Computed values

Compound & Symmetry & Case & Method & Result \\
\hline
Zr₂TaMo₃ & P2/m & - & r2SCAN meta-GGA & density of states within about 0.2 eV of the Fermi energy 1.020 states/eV per atom; polarization-averaged intraband plasma energy 6.634 eV; (ρλ)_avg over directions 6.295 10⁻¹⁶ Ω m² \\
Pt₂Au₃ & R3̄m & (0001) biaxial strain, ε_∥ = +2%, ε_⊥ = 0 & DFT-LDA & density of states within about 0.2 eV of the Fermi energy 0.502 states/eV per atom \\
Zr5TaSi4 & P4/m & - & HSE06 hybrid DFT & density of states within about 0.2 eV of the Fermi energy 0.497 states/eV per atom \\
Ni₄ZnAl₃ & P4/mmm & - & OFR2 & density of states within about 0.2 eV of the Fermi energy 0.484 states/eV per atom \\
B2 PdCu & - & - & r2SCAN+rVV10 & density of states within about 0.2 eV of the Fermi energy 0.833 states/eV per atom; average electron speed at the Fermi level 3.432 10⁵ m/s; polarization-averaged intraband plasma energy 6.049 eV; (ρλ)_avg over directions 9.414 10⁻¹⁶ Ω m² \\
A15 Nb₃Au & - & (110) biaxial strain, ε = +0.5% & HSE06 hybrid DFT & density of states within about 0.2 eV of the Fermi energy 1.264 states/eV per atom; energy difference ΔE with respect to the unstrained lattice 0.534 meV/atom; average in-plane stress (tensile positive) 1.179 GPa \\
La₂Au & R3̄m & - & r2SCAN meta-GGA & density of states within about 0.2 eV of the Fermi energy 1.558 states/eV per atom; average electron speed at the Fermi level 2.589 10⁵ m/s; polarization-averaged intraband plasma energy 3.487 eV; intraband plasma energy for polarisation parallel to the basal plane 3.606 eV; c-axis Drude plasma frequency 3.237 eV; (ρλ)_avg over directions 13.41 10⁻¹⁶ Ω m² \\
MoV₂C₂ & R3̄m & in the unit cell of TiV₂C₂ & AM05 & density of states within about 0.2 eV of the Fermi energy 0.739 states/eV per atom \\
full-Heusler MnNi₂Al & - & - & DFT (PBEsol) & density of states within about 0.2 eV of the Fermi energy 0.677 states/eV per atom; average electron speed at the Fermi level 4.257 10⁵ m/s; spin polarization near the Fermi level -32.80 %; highest spin magnetic moment among all atomic sites 3.251 μB \\
HfVGa & P4/nmm & - & r2SCAN-L & density of states within about 0.2 eV of the Fermi energy 0.837 states/eV per atom \\
Hf₂RuZn & P4/mmm & - & vdW-DF3-opt1 & density of states within about 0.2 eV of the Fermi energy 0.402 states/eV per atom; average electron speed at the Fermi level 3.490 10⁵ m/s \\
BaNi2P2 & I4/mmm & +3.6% biaxial strain in the (001) plane & vdW-DF & density of states within about 0.2 eV of the Fermi energy 0.741 states/eV per atom; energy difference ΔE with respect to the unstrained lattice 17.27 meV/atom; average in-plane stress (tensile positive) 4.165 GPa \\
Li₂In & I4/mmm & - & r2SCAN meta-GGA & density of states within about 0.2 eV of the Fermi energy 0.237 states/eV per atom; average electron speed at the Fermi level 10.82 10⁵ m/s; polarization-averaged intraband plasma energy 6.811 eV; intraband plasma energy for polarisation parallel to the basal plane 7.964 eV; c-axis Drude plasma frequency 3.511 eV; (ρλ)_avg over directions 12.42 10⁻¹⁶ Ω m² \\
GeSi₈C & R3m & - & SG4 & density of states within about 0.2 eV of the Fermi energy 0.099 states/eV per atom \\
Mo3CuAl2 & P2/m & - & r2SCAN meta-GGA & density of states within about 0.2 eV of the Fermi energy 0.486 states/eV per atom; polarization-averaged intraband plasma energy 5.625 eV; (ρλ)_avg over directions 10.25 10⁻¹⁶ Ω m² \\
AuAl₃P₄ & P3m1 & - & SG4 & density of states within about 0.2 eV of the Fermi energy 0.298 states/eV per atom \\